DFT results

crystal; space group; case; functional; remark; formation enthalpy [eV atom⁻¹]; experiment
TiO2; Pnma; -; DFT-LDA; doubtful: it includes the strain energy of another functional's geometry; -3.32; TiO2 (phase not stated): formation enthalpy = -940 kJ/mol (298 K)
beta-quartz silicon(IV) oxide; -; -; SevenNet-l3i5+D3(BJ) (machine-learned potential); -; -2.81; SiO2 (alpha quartz, P3121): formation enthalpy = -910.94 kJ/mol
BiSb3Te6; -; 2D sheet; DFT-LDA; doubtful: it includes the strain energy of another functional's geometry; -0.07; -
SnSiO4; P21; -; GGA-PBE; -; -2.04; -
LiAsSe2; Cc; -; revPBE+D3(BJ); doubtful: it includes the strain energy of another functional's geometry; -0.59; -
MgZnO2; P3m1; -; GGA-PBE; doubtful: it includes the strain energy of another functional's geometry; -2.08; -
TiSnS2Se2; P2/m; 2D sheet, 1 monolayer; PET-OMat-S (machine-learned potential); doubtful: it includes the strain energy of another functional's geometry; -0.73; -
InScNP; R3m; -; GGA-PBEsol; -; -0.65; -
In6As2SbP3; Cm; -; revPBE; doubtful: it includes the strain energy of another functional's geometry; 0.02; -
intermetallic NiAuSn2; P-3m1; -; MACE-MPA-0 (machine-learned potential); -; -0.23; -
Ga2Al3As4Sb; R3m; -; PET-OMat-S (machine-learned potential); -; -0.33; -
HfTiS2Se2; P2/m; -; r²SCAN+D3(BJ); -; -1.57; -
Pt2GeSi; Pmc21; -; GGA-PBE; -; -0.55; -
lanthanum yttriate; P-3m1; -; DFT-LDA; -; -3.78; -
Cs3Bi2Br9; P-3m1; -; r²SCAN+D3(BJ)-ATM; -; -1.61; -
aluminum gallium phosphide (Al3GaP4); P-43m; -; PBE+D3(BJ); -; -0.54; -